DFT results

Formula & Space group & Method & Result \\
\hline
magnesium lutetium oxide MgLu$_{3}$O & #221 & DFT-PBEsol & aggregate shear-wave velocity V$_{S}$ 2.441 km s⁻¹; Debye temperature from elastic constants 295.8 K \\
Rh-Ni-Ru-Al compound Rh$_{4}$NiRuAl$_{6}$ & #139 & HSE03 & volume 12.9 Å³ per atom \\